* TiTaO4 [P2/c], (010) surface, 16.9 Å thick film: PET-OMat-S (machine-learned potential) surface energy γ 1.27 J/m2
* Pd2Se3 [Pbcn], (010) surface, 6.5 Å thick film: PET-OMAD-S (machine-learned potential) surface energy γ 0.67 J/m2